DFT results

With HSEsol, we obtain for CoRu₇Ge₄Si₄ (P1) (two dopants in close proximity) a computed HOMO-LUMO gap of 0.000 eV, a M_tot per cell of 2 Bohr magnetons and a largest atomic spin magnetic moment of 1.527 Bohr magnetons.
Calculations on neutral V_Si (site 7 of 7) in SnSi₁₁ (R3) (24-atom simulation cell) with LDA yield a computed HOMO-LUMO gap of 0.000 eV.
Calculations on neutral Asᵢ in Ga₂AsSb (P3m1) (36-atom simulation cell) with r2SCAN (remark: doubtful: the moment doesn't fit the electron count, so bands are partly filled on this k-mesh) yield a computed HOMO-LUMO gap of 0.000 eV.
Calculations on neutral V_Si (site 2 of 2) in R8 silicon (R-3) (32-atom simulation cell) with MS2 yield a computed HOMO-LUMO gap of 0.000 eV.
Calculations on Cl_S (site 3 of 3) in WMo₃S₃Se₅ (P3m1) (substituted fraction x = 1/9) with GFN1-xTB (tight binding) (remark: doubtful: it relaxed to a cell whose proportions differ from the given one's by over 8%) yield a computed HOMO-LUMO gap of 0.000 eV.
With LDA, we obtain for Sb_Se in wurtzite cadmium selenide (Sb doping level: 12.5%) a computed HOMO-LUMO gap of 0.000 eV.
With PBE, we obtain for a neutral H interstitial in PbSnSe2 (P4/nmm) (32-atom cell) a computed HOMO-LUMO gap of 0.000 eV.
With PBE, we obtain for P_S (site 5 of 5) in Mo₄S₅Se₃ (P3m1) (substituted fraction x = 1/15) a computed HOMO-LUMO gap of 0.000 eV.
Calculations on neutral Hᵢ in germanium (32-atom simulation cell) with RPBE yield a computed HOMO-LUMO gap of 0.000 eV.
With LDA, we obtain for a neutral Si-on-Sn antisite in SnPbSi6 (R3m) (32-atom cell) a computed HOMO-LUMO gap of 0.000 eV.
Calculations on In₅GaSb₆ (Pm) with PBEsol yield a computed HOMO-LUMO gap of 0.028 eV.
Calculations on neutral V_Ge (site 1 of 4) in Si₃CGe₂ (P3m1) (36-atom simulation cell) with LDA yield a computed HOMO-LUMO gap of 0.000 eV.